Calculated properties

- NdMnSbO (space group P4/nmm, No. 129), 121Sb Mössbauer effect: r²SCAN Sb isomer shift δ (vs. InSb) 1.29 mm/s, nuclear quadrupole coupling constant of antimony 1.56 mm/s, EFG tensor eigenvalue V_zz for Sb -3.57 ×10²¹ V/m², asymmetry parameter η of the Sb EFG tensor 0.00
- SbOF (space group P21/c), 121Sb Mössbauer spectrum: r2SCAN+rVV10 Sb isomer shift δ (vs. InSb) -5.78 mm/s, nuclear quadrupole coupling constant of antimony 16.52 mm/s, EFG tensor eigenvalue V_zz for Sb -37.7 ×10²¹ V/m², asymmetry parameter η of the Sb EFG tensor 0.12
- lanthanum nickel antimonide LaNiSb (space group P-6m2, No. 187), 121Sb Mössbauer effect: r²SCAN Sb isomer shift δ (vs. InSb) 2.14 mm/s, nuclear quadrupole coupling constant of antimony 2.02 mm/s, EFG tensor eigenvalue V_zz for Sb -4.61 ×10²¹ V/m², asymmetry parameter η of the Sb EFG tensor 0.00
- lanthanum rhodium tin antimonide LaRh2SnSb (space group P4/nmm, No. 129), 121Sb Mössbauer effect: r²SCAN Sb isomer shift δ (vs. InSb) 2.10 mm/s, nuclear quadrupole coupling constant of antimony 1.80 mm/s, EFG tensor eigenvalue V_zz for Sb -4.11 ×10²¹ V/m², asymmetry parameter η of the Sb EFG tensor 0.00
- PdSbO4 (space group I41md, No. 109), 121Sb Mössbauer effect: r²SCAN Sb isomer shift δ (vs. InSb) 7.38 mm/s, nuclear quadrupole coupling constant of antimony -2.94 mm/s, EFG tensor eigenvalue V_zz for Sb 6.70 ×10²¹ V/m², asymmetry parameter η of the Sb EFG tensor 0.83
- copper gold antimonide CuAuSb (space group P4/nmm, No. 129), 121Sb Mössbauer effect: r²SCAN Sb isomer shift δ (vs. InSb) -1.72 mm/s, nuclear quadrupole coupling constant of antimony 3.84 mm/s, EFG tensor eigenvalue V_zz for Sb -8.76 ×10²¹ V/m², asymmetry parameter η of the Sb EFG tensor 0.00
- La4SbSeS2 (space group P2/m, No. 10), 121Sb Mössbauer effect: r2SCAN+rVV10 Sb isomer shift δ (vs. InSb) 1.18 mm/s, nuclear quadrupole coupling constant of antimony -0.19 mm/s, EFG tensor eigenvalue V_zz for Sb 0.44 ×10²¹ V/m², asymmetry parameter η of the Sb EFG tensor 0.50
- CaTiSb(PO4)3 (space group R3c, No. 161), 121Sb Mössbauer effect: r²SCAN Sb isomer shift δ (vs. InSb) -5.78 mm/s, nuclear quadrupole coupling constant of antimony 17.60 mm/s, EFG tensor eigenvalue V_zz for Sb -40.1 ×10²¹ V/m², asymmetry parameter η of the Sb EFG tensor 0.00
- InSb2S4I (space group C2/m), 121Sb Mössbauer spectrum: r2SCAN+rVV10 Sb isomer shift δ (vs. InSb) -6.99 mm/s, nuclear quadrupole coupling constant of antimony 6.37 mm/s, EFG tensor eigenvalue V_zz for Sb -14.5 ×10²¹ V/m², asymmetry parameter η of the Sb EFG tensor 0.49
- bismuth antimonide BiSb (space group Imm2, No. 44), 121Sb Mössbauer effect: r2SCAN+rVV10 Sb isomer shift δ (vs. InSb) -1.97 mm/s, nuclear quadrupole coupling constant of antimony -2.10 mm/s, EFG tensor eigenvalue V_zz for Sb 4.79 ×10²¹ V/m², asymmetry parameter η of the Sb EFG tensor 0.31
- nickel palladium antimonide NiPd14Sb (space group Amm2, No. 38), 121Sb Mössbauer effect: r²SCAN Sb isomer shift δ (vs. InSb) 1.77 mm/s, nuclear quadrupole coupling constant of antimony 2.14 mm/s, EFG tensor eigenvalue V_zz for Sb -4.88 ×10²¹ V/m², asymmetry parameter η of the Sb EFG tensor 0.26
- AgHg3SbO6 (space group R-3c, No. 167), 121Sb Mössbauer effect: r²SCAN Sb isomer shift δ (vs. InSb) 7.25 mm/s, nuclear quadrupole coupling constant of antimony 0.05 mm/s, EFG tensor eigenvalue V_zz for Sb -0.11 ×10²¹ V/m², asymmetry parameter η of the Sb EFG tensor 0.00
- sodium europium mercury antimonide NaEuHgSb (space group F-43m, No. 216), 121Sb Mössbauer effect: r2SCAN+rVV10 Sb isomer shift δ (vs. InSb) 0.59 mm/s, nuclear quadrupole coupling constant of antimony 0.00 mm/s
- indium antimonide In5Sb (space group Cmmm, No. 65), 121Sb Mössbauer effect: r²SCAN Sb isomer shift δ (vs. InSb) -2.18 mm/s, nuclear quadrupole coupling constant of antimony -7.27 mm/s, EFG tensor eigenvalue V_zz for Sb 16.6 ×10²¹ V/m², asymmetry parameter η of the Sb EFG tensor 0.54
- La4CoSb2 (space group I4/mmm), 121Sb Mössbauer spectrum: r2SCAN+rVV10 Sb isomer shift δ (vs. InSb) 1.36 mm/s, nuclear quadrupole coupling constant of antimony 1.20 mm/s, EFG tensor eigenvalue V_zz for Sb -2.74 ×10²¹ V/m², asymmetry parameter η of the Sb EFG tensor 0.00
- yttrium copper antimonide Y5Cu2Sb (space group I4/mcm, No. 140), 121Sb Mössbauer effect: r²SCAN Sb isomer shift δ (vs. InSb) 1.79 mm/s, nuclear quadrupole coupling constant of antimony 1.38 mm/s, EFG tensor eigenvalue V_zz for Sb -3.15 ×10²¹ V/m², asymmetry parameter η of the Sb EFG tensor 0.00
- Ba4SbN (space group C2/c), 121Sb Mössbauer spectrum: r2SCAN+rVV10 Sb isomer shift δ (vs. InSb) 1.04 mm/s
- Ba2InSbS5 (space group Cmc21, No. 36), 121Sb Mössbauer effect: r2SCAN+rVV10 Sb isomer shift δ (vs. InSb) -7.77 mm/s, nuclear quadrupole coupling constant of antimony 7.63 mm/s, EFG tensor eigenvalue V_zz for Sb -17.4 ×10²¹ V/m², asymmetry parameter η of the Sb EFG tensor 0.01
- Mg2GaSbO6 (space group R3, No. 146), 121Sb Mössbauer effect: r²SCAN Sb isomer shift δ (vs. InSb) 7.94 mm/s, nuclear quadrupole coupling constant of antimony -0.66 mm/s, EFG tensor eigenvalue V_zz for Sb 1.51 ×10²¹ V/m², asymmetry parameter η of the Sb EFG tensor 0.00
- Sb3TeI7 (space group P3m1, No. 156), 121Sb Mössbauer effect: r2SCAN+rVV10 Sb isomer shift δ (vs. InSb) -8.01 mm/s, nuclear quadrupole coupling constant of antimony 5.28 mm/s, EFG tensor eigenvalue V_zz for Sb -12.0 ×10²¹ V/m², asymmetry parameter η of the Sb EFG tensor 0.02
- ordered Pd2Sb0.5As0.5 (space group Cmc21, No. 36), 121Sb Mössbauer effect: r²SCAN Sb isomer shift δ (vs. InSb) 0.89 mm/s, nuclear quadrupole coupling constant of antimony 3.35 mm/s, EFG tensor eigenvalue V_zz for Sb -7.64 ×10²¹ V/m², asymmetry parameter η of the Sb EFG tensor 0.91
- SrPtSb (space group P63/mmc), 121Sb Mössbauer spectrum: r2SCAN+rVV10 Sb isomer shift δ (vs. InSb) 1.70 mm/s, nuclear quadrupole coupling constant of antimony 3.14 mm/s, EFG tensor eigenvalue V_zz for Sb -7.16 ×10²¹ V/m², asymmetry parameter η of the Sb EFG tensor 0.00
- ordered FeSb0.5As1.5 (space group Pm, No. 6), 121Sb Mössbauer effect: r²SCAN Sb isomer shift δ (vs. InSb) -0.55 mm/s, nuclear quadrupole coupling constant of antimony 12.23 mm/s, EFG tensor eigenvalue V_zz for Sb -27.9 ×10²¹ V/m², asymmetry parameter η of the Sb EFG tensor 0.25
- Pd7SbTe2 (space group I4/mmm), 121Sb Mössbauer spectrum: r²SCAN Sb isomer shift δ (vs. InSb) 1.19 mm/s, nuclear quadrupole coupling constant of antimony 1.32 mm/s, EFG tensor eigenvalue V_zz for Sb -3.01 ×10²¹ V/m², asymmetry parameter η of the Sb EFG tensor 0.00
- Cd2FeSbO6 (space group R3), 121Sb Mössbauer spectrum: r²SCAN Sb isomer shift δ (vs. InSb) 7.60 mm/s, nuclear quadrupole coupling constant of antimony -0.67 mm/s, EFG tensor eigenvalue V_zz for Sb 1.53 ×10²¹ V/m², asymmetry parameter η of the Sb EFG tensor 0.00
- zirconium lead antimonide Zr5Pb3Sb (space group P63/mcm, No. 193), 121Sb Mössbauer effect: r²SCAN Sb isomer shift δ (vs. InSb) 1.04 mm/s, nuclear quadrupole coupling constant of antimony -10.50 mm/s, EFG tensor eigenvalue V_zz for Sb 24.0 ×10²¹ V/m², asymmetry parameter η of the Sb EFG tensor 0.00
- Y3C2Sb (space group P63/mmc), 121Sb Mössbauer spectrum: r²SCAN Sb isomer shift δ (vs. InSb) -1.19 mm/s, nuclear quadrupole coupling constant of antimony 19.75 mm/s, EFG tensor eigenvalue V_zz for Sb -45.0 ×10²¹ V/m², asymmetry parameter η of the Sb EFG tensor 0.00
- BaCaSbF7 (space group P21/c), 121Sb Mössbauer spectrum: r²SCAN Sb isomer shift δ (vs. InSb) -6.49 mm/s, nuclear quadrupole coupling constant of antimony 11.60 mm/s, EFG tensor eigenvalue V_zz for Sb -26.4 ×10²¹ V/m², asymmetry parameter η of the Sb EFG tensor 0.25
- CrTiSbO6 (space group P42nm, No. 102), 121Sb Mössbauer effect: r²SCAN Sb isomer shift δ (vs. InSb) 8.06 mm/s, nuclear quadrupole coupling constant of antimony 2.26 mm/s, EFG tensor eigenvalue V_zz for Sb -5.15 ×10²¹ V/m², asymmetry parameter η of the Sb EFG tensor 0.35
- palladium platinum antimonide Pd3PtSb (space group C2/m, No. 12), 121Sb Mössbauer effect: r²SCAN Sb isomer shift δ (vs. InSb) 1.39 mm/s, nuclear quadrupole coupling constant of antimony -3.32 mm/s, EFG tensor eigenvalue V_zz for Sb 7.58 ×10²¹ V/m², asymmetry parameter η of the Sb EFG tensor 0.64
- Ga2SbSe4 (space group P4/nnc, No. 126), 121Sb Mössbauer effect: r2SCAN+rVV10 Sb isomer shift δ (vs. InSb) -6.43 mm/s, nuclear quadrupole coupling constant of antimony 14.37 mm/s, EFG tensor eigenvalue V_zz for Sb -32.8 ×10²¹ V/m², asymmetry parameter η of the Sb EFG tensor 0.00